With r²SCAN with semicore states, we obtain for an O atom (bonded to 2 In and 1 Zn at 1.95 to 2.13 Å) in InGaZnO₄ in a low-density amorphous state at 5.24 g/cm³ (undefected host, quenched structure no. 8) (remark: such values missed their lab check; a learned potential made the glass) a C_Q (e²qQ/h) of ¹⁷O of 4.96 MHz.